formula & space group & case & measured & method & remark & result \\
\hline
lithium niobate-type MgO₃Ti & - & - & MgO3Ti (geikielite, R-3): band gap 3.7 eV & evGW0@r²SCAN & - & theoretical largest gap near E_F 6.186 eV; theoretical energy of the lowest unoccupied state relative to the highest occupied state 6.186 eV \\
Mo₄V₅ & I4/mmm, no. 139 & - & - & optPBE-vdW & doubtful: it includes the strain energy of another functional's geometry & formation energy from the elements -0.10 eV per atom \\
NSSc₄ & C2/m, no. 12 & (010) surface, 10.0 Å film & - & hybrid DFT (HSE06) & - & theoretical band gap 0.00 eV \\
φ-Al₁₀Mn₃ & - & Ni_Al (12-fold site), 1 in 20 & - & DFT (r2SCAN) & doubtful & substitution energy E_sub 0.04 eV \\
Br₆Li₂U & C2/m, no. 12 & - & - & hybrid DFT (HSE06) & - & theoretical band gap 2.92 eV \\
CoPt4Ni3Si4 & Pm & neutral H interstitial, 24-atom cell, from the pure elements & - & DFT (PBEsol) & - & E_form 0.82 eV \\
AlGa₂InO₆ & R-3, no. 148 & (11-20) surface, 5.2 Å film & - & r²SCAN+D4 & - & ionization potential (IP) 7.38 eV \\
CuMoO₄-III & P-1, no. 2 & (100) surface, 13.9 Å film & - & PET-OMat-S (machine-learned potential) & not the ground state & surface energy σ 1.94 J/m^2 \\
BrF₃RbSb & P-1, no. 2 & (010) surface, 20.4 Å film & - & SOGGA & - & electron affinity (EA) 2.14 eV \\
PtTi₂ & - & (100) slab, about 8 Å thick, with Ag for the outermost Pt & - & DFT (r2SCAN) & - & work function 3.69 eV \\
Bi₆Ca₄O₁₃ & Amm2, no. 38 & Liᵢ×, 46-atom cell, from the pure elements & - & DFT (r2SCAN) & doubtful & E_form -0.34 eV \\
InS & - & ultrathin sheet & - & HSE12s & - & electron affinity (EA) 4.28 eV \\
Hf4Se & I-42d & (100) surface, 12.4 Å film & - & DFT (PBEsol) & - & near-Fermi-level density of states (DOS, window half-width ≈ 0.2 eV) 0.775 states/eV per atom \\
CrIr & Cmmm, no. 65 & - & - & r²SCAN+rVV10 & - & near-Fermi-level density of states (DOS, window half-width ≈ 0.2 eV) 0.917 states/eV per atom; Fermi velocity averaged over the Fermi surface 2.972 10⁵ m/s \\
Co₂FePd₂Pt & Cm, no. 8 & - & - & DFT (PBEsol) & - & magnetic moment per atom 1.22 μB per atom \\
Hf2NiSi2 & P4/mbm & neutral Si vacancy, 30-atom cell & - & DFT (r2SCAN) & - & mean radial shift ⟨Δr⟩ of the defect's first neighbours (negative if inward) -0.023 angstrom; largest atomic shift in the host crystal 0.181 angstrom \\
fluorite-type PtSn2 & Fm-3m & Re substituting for Sn, 1 in 16 & - & rMS-RPBEl & doubtful: it includes the strain energy of another functional's geometry & substitution energy E_sub 3.15 eV \\
P₂Pt₂SrY & P-3m1, no. 164 & Bᵢ×, 24-atom cell & - & DFT (r2SCAN) & - & near-Fermi-level density of states (DOS, window half-width ≈ 0.4 eV) 0.316 states/eV per atom \\
MoMnNi14 & P4/mmm & - & - & BEEF-vdW & - & near-Fermi-level density of states (DOS, window half-width ≈ 0.4 eV) 1.429 states/eV per atom; spin polarization near the Fermi level -27.79 %; maximum site-projected spin moment 3.284 μ_B \\
RbMnP & P4/nmm & neutral Mn vacancy, 24-atom cell, from the pure elements & - & DFT (PBEsol) & doubtful: the run may have ended in a false, metastable or unconverged electronic or spin state & E_form 1.47 eV \\
As₃BiGa₄ & P-43m, no. 215 & - & - & DFT (r2SCAN) & - & lattice parameter along the a axis 5.841 angstrom; ρ 5.937 g cm⁻³; mean distance to the closest neighbouring atom 2.512 angstrom; average distance d_avg from As to the 4 nearest atoms 2.493 angstrom \\
Ga₄InN₆Y & Cm, no. 8 & - & - & PET-OMat-S (machine-learned potential) & - & formation energy from the elements -0.58 eV per atom \\
Nb4CoAs & P4/mcc & neutral As-on-Nb antisite, 24-atom cell & - & DFT (PBEsol) & - & near-Fermi-level density of states (DOS, window half-width ≈ 0.4 eV) 0.814 states/eV per atom \\
Al₃In₅O₁₂ & Imm2, no. 44 & - & - & SevenNet-0 (machine-learned potential) & - & Debye temperature from elastic constants 387.3 K \\
GeRh₄TiZn₂ & P4/mmm, no. 123 & Si_Ge, 1 in 4 & - & HISS & - & near-Fermi-level density of states (DOS, window half-width ≈ 0.4 eV) 0.211 states/eV per atom \\
chalcopyrite AgGaS₂ & - & (110) surface, 12.0 Å film & - & DFT (PBEsol) & - & ionization potential (IP) 5.97 eV \\
CdSb₄Sn₂Zn & I-4, no. 82 & - & - & DFT (r2SCAN) & - & mixing enthalpy with respect to I-42d ZnSnSb₂ and I-42d CdSnSb₂ 4.604 meV/atom \\
TeTl₂ & P-3m1, no. 164 & - & - & mBEEF & - & theoretical band gap 0.35 eV \\
Ag₂MoPd₉ & P4/mmm, no. 123 & Oᵢ×, 24-atom cell & - & BLYP & - & near-Fermi-level density of states (DOS, window half-width ≈ 0.4 eV) 0.828 states/eV per atom \\
Heusler PbPd₂Sc & - & - & - & r²SCAN+rVV10 & - & near-Fermi-level density of states (DOS, window half-width ≈ 0.2 eV) 0.455 states/eV per atom; Fermi velocity averaged over the Fermi surface 5.790 10⁵ m/s \\
As₂Si & - & V_Si× (site 1 of 2) in a sheet, 48-atom cell & - & DFT (r2SCAN) & - & electron affinity (EA) 4.74 eV \\
NbTaTe₈Zr₂ & P-3m1, no. 164 & Bi_Te (site 1 of 4), 1 in 24 & - & r²SCAN+D3(BJ) & - & lattice parameter along the a axis 3.834 angstrom; length of lattice vector c 26.94 angstrom; mean distance between the dopant and its 3 nearest neighbours 2.924 angstrom; relative change in mean atomic volume -0.458 % \\